Calculated properties

r2SCAN on HSE06 geometries run on monoclinic HfO2 (P21/c), La on Hf's site next to W on Hf's site, charge 0, spin 1/2, about C1 symmetry, nucleus: O with 3 Hf at 2.09 to 2.39 Å, 1 W at 2.17 Å and 1 O at 2.32 Å, 2.17 Å from the atom with the most spin (remark: in a test radical the isotropic part was over 25% off the all-electron value) finished: isotropic hyperfine parameter a for ¹⁷O = -3.48 MHz, ¹⁷O dipolar hyperfine coupling T (A∥ = a_iso + 2T) = -3.08 MHz